First-principles data

Q: What does MGGAC give for Al3BP3As [Pmm2]?
A: The calculated band gap Eg is 1.54 eV.

Q: What does PBEsol give for MgLuNS [P4/mmm]?
A: The θD from the mean sound velocity is 483.7 K.